CaO2(001) surface [No. 71], 11.4 Å film by HSEsol → electron affinity 1.0 eV
GaAlSe3 [C2/m], sheet, 2 layers by HSEsol → electron affinity 4.3 eV
CuKO2(100) surface [No. 63], 4.5 Å film by GAM → electron affinity 2.3 eV
CsTeSe3 [P21/c], (001) surface, 6.5 Å film by r²SCAN+D3(BJ) → electron affinity 3.3 eV
TiZrS2Se2 [No. 10], isolated sheet, 2 layers by r²SCAN+rVV10 → electron affinity 5.7 eV
Bi2AgO3F(010) surface [No. 11], 8.9 Å film by optPBE-vdW → electron affinity 3.3 eV
CuBaBSe3(100) surface [No. 12], 10.3 Å film by HSE12s+SOC (remark: doubtful: the cells may differ in a second way, such as a distortion that only some of them made, so their differences needn't come from the stated change) → electron affinity 2.6 eV
AlBN2(11-20) surface [No. 160], 8.5 Å film by HSE06 hybrid DFT → electron affinity 2.0 eV